DFT results

When the reaction CoH(PF3)4* → Co(PF3)4* + H* on Co/Si-terminated CoSi(100) precovered with 14.1 Si per nm² (1.56 nm² cell) is calculated with rev-vdW-DF2 (remark: the surface itself rearranges), the cobalt-hydrogen distance in the activated complex (bond being broken) is 1.83 Å, the imaginary frequency of the transition state (magnitude, rigid slab) is 217 cm^-1, the q_Bader(ads) at the TS is -0.60 e and the ZPE correction to Ea,fwd is -0.12 eV.